A Fe-on-Ga substitution (Fe_{Ga}) in ZnInGaO₄ (R3m) (ordered cell, q = +1, 4 unpaired spins, no phonon-electron scattering, n_def = 1e20 cm⁻³, isotropic average) was studied in r2SCAN + T-matrix and Boltzmann transport (remark: this method missed its lab check on dopants that give free carriers; the defect's scattering is probably a little low; leaves out scattering by the defect's spin or reorientation; the change in the bonds probably reaches beyond the atoms calculated; the real, disordered material conducts heat much less well; probably a little high, from the phonon mesh), where its reduction of the lattice thermal conductivity at 300 K equals 3.6 % and its added thermal resistivity at 300 K equals 1.5 m K/kW. The reaction RuCp2 → Ru(C5H5)* + C5H5* (RuCp2 = bis(cyclopentadienyl)ruthenium) on clean Cu(111) surface (cell footprint 0.88 nm²) was studied in rev-vdW-DF2//r2SCAN+rVV10 (remark: not checked against measurements), where its reaction energy (from the separated reactants to the adsorbed products) equals -0.12 eV. Within DFT-HSE06, polar orthorhombic (Pca21) ZrO2 with Se on 1.56% of the anion sites (variable-cell relaxation to zero stress, Zr₃₂O₆₃Se supercell) (remark: not checked against measurements) is found to have a lattice constant a of 5.291 Å, a lattice constant b of 5.083 Å and a lattice constant c of 5.096 Å. Within CCSD(T)//PBE0-D3(BJ), the gas-phase reaction InMe2Ph → InMe2 + Ph (remark: not checked against measurements) is found to have a bond dissociation enthalpy at 298 K of 314.6 kJ/mol.